DFT results

fluorite-type cobalt disilicide, +1.5% biaxial strain in the (001) plane by DFT (PBEsol) → calculated band-gap energy 0.00 eV